With HSE, we obtain for a (110)-oriented surface of RhNi4 [I4/m] (thickness t = 7.9 Å) (remark: doubtful: the cells may be in different spin or electronic states, so their differences needn't come from the stated change) an average DOS within approximately ±0.2 eV of the Fermi level of 0.240 states/eV per atom, a DOS spin polarization near EF of 0.87 % and a maximum local spin moment of 1.108 Bohr magnetons. Calculations on a (100)-oriented surface of CaIrCoSi2 [I-4m2] (thickness t = 7.9 Å) with HSE yield an average DOS within approximately ±0.2 eV of the Fermi level of 0.368 states/eV per atom. With HSE, we obtain for CaAu2In2 [I4/mmm] an average DOS within approximately ±0.2 eV of the Fermi level of 0.414 states/eV per atom. Calculations on a (110)-oriented surface of Ti3NSe [Cmcm] (thickness t = 12.2 Å) with LDA yield an average DOS within approximately ±0.2 eV of the Fermi level of 0.636 states/eV per atom. With HISS+SOC, we obtain for Sr2PtIn6 [P-3m1] (remark: doubtful) an average DOS within approximately ±0.2 eV of the Fermi level of 0.479 states/eV per atom. Calculations on a (110)-oriented surface of Zr4CN3 [P4/mmm] (thickness t = 9.2 Å) with HSE yield an average DOS within approximately ±0.2 eV of the Fermi level of 0.213 states/eV per atom. With LDA, we obtain for a (10-10)-oriented surface of Ta2NbC3 [P-3m1] (thickness t = 10.9 Å) an average DOS within approximately ±0.2 eV of the Fermi level of 0.427 states/eV per atom. Calculations on the (110) surface of NbNi2 [Cmcm] (7.7 Å film) with optB86b-vdW yield an average DOS within approximately ±0.2 eV of the Fermi level of 0.709 states/eV per atom. With optPBE-vdW, we obtain for a (110)-oriented surface of Nb3MoRu [Cmcm] (thickness t = 8.7 Å) an average DOS within approximately ±0.2 eV of the Fermi level of 0.837 states/eV per atom. With GGA-PBEsol, we obtain for a (100)-oriented surface of TiSi [Cmmm] (thickness t = 5.4 Å) an average DOS within approximately ±0.2 eV of the Fermi level of 0.881 states/eV per atom. Calculations on a sheet of HfTaS3Se [Pm] (1 layer) with optB88-vdW (remark: doubtful) yield an average DOS within approximately ±0.2 eV of the Fermi level of 0.386 states/eV per atom. Calculations on a (100)-oriented surface of SrIrPdGa2 [P4/nmm] (thickness t = 8.7 Å) with LDA (remark: doubtful) yield an average DOS within approximately ±0.2 eV of the Fermi level of 0.461 states/eV per atom.